DFT results

Q: What does r²SCAN+rVV10 give for monoclinic ZrCl4 (P2/c)?
A: The ΔHf is -2.16 eV per atom.
Experimentally, ZrCl4 (P2/c) has a formation enthalpy of -233 kcal/mol (298 K).